DFT results

[r2SCAN+U] manganese trifluoride (R-3): density = 3.47 g/cm³, energy above competing phases = 17 meV/atom; vs lab value: MnF3 (triclinic, distorted rhombohedral, P-1): density 3.66 g/cm³ (powder, X-ray diffraction)
[r2SCAN+rVV10] Cs2SnI2Cl2 (Fmm2): density = 4.05 g/cm³, cohesive energy = 3.11 eV/atom
[r2SCAN+rVV10] ScSeI (P3m1): density = 4.69 g/cm³, cohesive energy = 4.49 eV/atom
[DFT (PBE)] mercury tin arsenide HgSnAs2 (I-42d): density = 6.56 g/cm³, energy above competing phases = 19 meV/atom, cohesive energy = 2.34 eV/atom, states at Fermi level = 0.016 per eV per atom
[r2SCAN+rVV10] rubidium gold sulfide RbAuS3 (C2/c): density = 4.73 g/cm³, cohesive energy = 3.28 eV/atom
[DFT (r2SCAN)] cesium tin bromide Cs3Sn2Br7 (I4/mmm): density = 3.95 g/cm³, energy above competing phases = 5 meV/atom, cohesive energy = 2.96 eV/atom
[r2SCAN+U+rVV10] GdFeO3-type TiYO3: density = 5.32 g/cm³, energy above competing phases = -59 meV/atom
[DFT (PBE)] silver tantalum sulfide AgTaS3 (Cmcm): density = 6.77 g/cm³, energy above competing phases = 31 meV/atom, cohesive energy = 4.65 eV/atom, states at Fermi level = 0.025 per eV per atom; vs lab value: AgTaS3 (phase not stated): density 6.82 g/cm³ (orthorhombic, layered)
[r2SCAN+rVV10] K2LiWCl6 (Fm-3m): density = 3.34 g/cm³, energy above competing phases = 55 meV/atom, cohesive energy = 3.71 eV/atom
[r2SCAN+D4] LuOCl (P4/nmm): density = 7.86 g/cm³
[DFT (r2SCAN)] Cs2NiH4 (I4/mmm): density = 3.38 g/cm³, energy above competing phases = -2 meV/atom, cohesive energy = 2.44 eV/atom
[DFT (r2SCAN)] molybdenum mononitride (P-6m2): density = 9.08 g/cm³, cohesive energy = 5.64 eV/atom, states at Fermi level = 0.49 per eV per atom; vs lab value: MoN (hexagonal): density 9.18 g/cm³ (theoretical (full) density)
[DFT (r2SCAN)] NaGeVO5 (C2/c): density = 4.10 g/cm³, energy above competing phases = 32 meV/atom, cohesive energy = 5.19 eV/atom
[DFT (r2SCAN)] Fe15Ni (R-3m): density = 7.99 g/cm³, energy above competing phases = 11 meV/atom, cohesive energy = 4.68 eV/atom, states at Fermi level = 0.68 per eV per atom
[DFT (r2SCAN)] strontium ruthenium copper arsenide Sr2RuCu3As4 (C222): density = 6.47 g/cm³, energy above competing phases = 120 meV/atom, cohesive energy = 3.88 eV/atom, states at Fermi level = 0.47 per eV per atom
[DFT (r2SCAN)] cerium rhenium carbide CeRe3C2 (P6/mmm): density = 15.16 g/cm³, energy above competing phases = 344 meV/atom, cohesive energy = 6.86 eV/atom, states at Fermi level = 0.76 per eV per atom